DFT results

* monoclinic ScAgBr4 (space group P2/m): PBE+D3(BJ) formation energy -1.43 eV/atom
* trigonal TaReS2Se2 (space group P3m1): PBE+D3(BJ) volume per atom 18.9 A^3/atom